Calculated properties

According to r²SCAN, a neutral As vacancy (site 3 of 5) in GaAl6P2As5 (R3m) (42-atom cell, from the pure elements) has a defect formation enthalpy ΔHf of 4.44 eV.
At the r²SCAN level, a neutral vacancy on the Se sublattice (V_Se) (site 2 of 2) in Zn6S2Se3Te (P-4m2, no. 115) (24-atom supercell, referenced to the pure elements) shows a defect formation enthalpy ΔHf of 3.75 eV.
According to r²SCAN, a neutral vacancy on the Cs sublattice (V_Cs) in Cs2AsBr5 (I4mm, no. 107) (32-atom supercell, referenced to the pure elements) has a defect formation enthalpy ΔHf of 4.99 eV.
According to SOGGA, a neutral Sn vacancy (next to 2 Ge and 2 Si) in Sn2Ge5Si (Pm) (32-atom cell, from the pure elements) (remark: doubtful: it includes the strain energy of another functional's geometry) has a defect formation enthalpy ΔHf of 3.08 eV.
At the HSE06 level, a neutral Sn interstitial in Au3Ag7Sn (P3m1) (33-atom cell, from the pure elements) (remark: doubtful: it includes the strain energy of another functional's geometry) shows a defect formation enthalpy ΔHf of -0.41 eV.
According to MACE-MPA-0 (machine-learned potential), neutral O in an interstitial position (O_i) in TiZr5N6 (P-3m1, no. 164) (36-atom supercell, referenced to the pure elements) has a defect formation enthalpy ΔHf of -0.24 eV.
According to PBEsol, a neutral Sn-on-Sc antisite (Sn_Sc) (site 1 of 2) in BiSnSc4N2 (P-6m2, no. 187) (32-atom supercell, referenced to the pure elements) has a defect formation enthalpy ΔHf of 4.06 eV.
At the r²SCAN level, a neutral Hf-on-Fe antisite (Hf_Fe) in CuFeHf2 (Fm-3m, no. 225) (32-atom supercell, referenced to the pure elements) shows a defect formation enthalpy ΔHf of 2.08 eV.
At the BLYP level, a neutral vacancy on the Pd sublattice (V_Pd) (next to 4 Sb) in Pd2BaPSb (I4/mmm, no. 139) (30-atom supercell, referenced to the pure elements) (remark: doubtful: it includes the strain energy of another functional's geometry) shows a defect formation enthalpy ΔHf of 0.69 eV.
According to r²SCAN, a neutral Ga-on-P antisite (Ga_P) (next to 2 Al and 2 Ga) in Al3Ga5P2As6 (Pm, no. 6) (32-atom supercell, referenced to the pure elements) (remark: doubtful) has a defect formation enthalpy ΔHf of 2.85 eV.
According to AM05, a neutral Y-on-Zr antisite (Y_Zr) in Cu9Zr2Y (R-3m, no. 166) (36-atom supercell, referenced to the pure elements) (remark: doubtful: it includes the strain energy of another functional's geometry) has a defect formation enthalpy ΔHf of -0.10 eV.
At the r2SCAN+SOC level, a neutral vacancy on the Sc sublattice (V_Sc) in AlAu4ScMg2 (R-3m, no. 166) (32-atom supercell, referenced to the pure elements) (remark: doubtful: it includes the strain energy of another functional's geometry) shows a defect formation enthalpy ΔHf of 2.57 eV.
According to r²SCAN, a neutral Pd-on-In antisite (next to 5 In and 6 Pd) in PdIn (C2/m) (30-atom cell, In-rich) has a defect formation enthalpy ΔHf of 2.10 eV.
At the SevenNet-l3i5 (machine-learned potential) level, a neutral vacancy on the F sublattice (V_F) (10-fold site) in Pb2SrF6 (Immm, no. 71) (36-atom supercell, referenced to the pure elements) shows a defect formation enthalpy ΔHf of 4.59 eV.
At the r²SCAN level, a neutral Co-on-In antisite (Co_In) (next to 1 Co, 4 Hf, 5 In and 2 Zr) in In5Co2Zr2Hf2 (P2/m, no. 10) (33-atom supercell, referenced to the pure elements) (remark: doubtful: the cells may be in different spin or electronic states, so their differences needn't come from the stated change) shows a defect formation enthalpy ΔHf of 1.23 eV.
According to PET-OMat-S (machine-learned potential), a neutral vacancy on the Ga sublattice (V_Ga) (site 3 of 3) in Ga2InP3 (P2, no. 3) (24-atom supercell, referenced to the pure elements) has a defect formation enthalpy ΔHf of 4.14 eV.